First-principles data

When the recoil ejection of HfCl4 from the surface of rearranged form of bare monoclinic HfO2(001), then modified (O replaced by 2 Cl: 5.7 per nm²) (kick along the outward normal to the group HfCl4 as a whole with ligands that it shared with its neighbours, which has 1 Hf-O and 2 Cl-Hf bonds to the surface and whose Hf lies 1.98 Å below the highest atom, 1.06 nm² cell at 0 K, one trajectory after a recoil of 3.703 eV) is calculated with r2SCAN molecular dynamics (remark: may be off, as the trajectory didn't conserve energy well), the Δz of HfCl4 at 497.03 fs is 3.51 angstrom and the Δz of HfCl4 at 590.02 fs is 4.00 angstrom.